- Al2 Au1 Nb1 (P4/mmm, no. 123): rev-vdW-DF2 volume 16.5 Å³ per atom
- Pt1 S3 Se3 Zr2 (P3m1, no. 156): rVV10 shear modulus (Hill average) 25.23 GPa, Young's modulus (Hill average) 62.75 GPa, elastic constant C11 129.2 GPa, elastic constant C12 32.42 GPa, elastic constant C13 16.00 GPa
- inverse Heusler Mn2FeAl: GGA-PBEsol (remark: doubtful) lowest optical phonon at the zone centre (negative if imaginary) 198.0 cm⁻¹
- Ge2 P1 Ta6 (P-62m, no. 189): GGA-PBEsol lowest optical phonon at the zone centre (negative if imaginary) 63.20 cm⁻¹